Simulation summary

Task: estimate the r2SCAN (VASP, relaxed, arrangements: 3, test path: True) result for Si diffusion via O–Si⁴⁺–O at the SiO2/Si(001) interface strained by -0.1% (model B, hop around site 1, ∠Si–O–Si = 123° and 150°).
Answer: migration barrier 0.15 eV

Q: What does HSE06 (VASP, on relaxed structures, arrangements: 3, test path: True) give for the Si¹⁺–Si¹⁺–O migration pathway of B in Si(110)/SiO2 interface model A (entry 29, r_Si–Si = 2.38 Å, θ_Si–O–Si = 143°)?
A: The migration barrier is 1.26 eV.

Task: estimate the HSE06 (CP2K, on relaxed structures, auxiliary basis: admm-tz2p) result for the O jump via Si(IV)–O–Si(IV) in a-SiO2 model C (across no. 14, θ(Si–O–Si) = 127°).
Answer: migration barrier 1.16 eV

Q: What does HSE06 (VASP, on relaxed structures, arrangements: 3, test path: True) give for the C hop at a rough Si(001)–SiO2 boundary (path Si²⁺-O-Si⁴⁺, across 26, θ(Si-O-Si) = 159°)?
A: The migration barrier is 0.33 eV.

Task: estimate the HSE06 (VASP, on relaxed structures, arrangements: 3, test path: True) result for an atom of sulfur moving across linkage 15 (Si²⁺-O-Si⁴⁺, bond angle of 142 degrees) in model A of the interface between Si(001) and SiO2.
Answer: migration barrier 0.86 eV

Q: What does HSE06 (VASP, on relaxed structures, cutoff ev: 600, fock grid: Normal, force limit: 0.02, mesh: 1) give for the fluorine diffusion step in a-SiO2 (path O–Si⁴⁺–O, model E, site 33, θ(Si–O–Si) = 121° and 164°) in the -1 charge state?
A: The migration barrier is 2.36 eV.

Task: estimate the HSE06 (VASP, on relaxed structures) result for the Si⁰–Si³⁺–O migration step for Ge in structure D of the (110) Si–SiO2 interface (entry 12 with Si–Si = 2.36 Å and Si–O–Si = 127°).
Answer: migration barrier 3.93 eV

Q: What does PET-MAD (a learned potential, repeats: 2x2x1) give for Se hopping along O-Si⁴⁺-O at a Si(001)/SiO2 interface, model B (around 21: Si-O-Si 150° and 141°)?
A: The migration barrier is 0 eV.